DFT results

Compound  Symmetry  System  Functional  Remark  Electrical resistivity as a 5 nm thin film at 295 K [μΩ-cm]  Electrical resistivity as a 10 nm thin film at 295 K [μΩ-cm]  Electrical resistivity as a 20 nm thin film at 295 K [μΩ-cm]
orthorhombic ScPtGa  Pnma  (110) top surface, current in that plane and perpendicular to [001], single crystal with fully diffuse surfaces  r2SCAN + a Boltzmann size-effect model  not checked against measurements; its bulk resistivity comes from a calculation that missed its lab check  37.5  30.2  26.7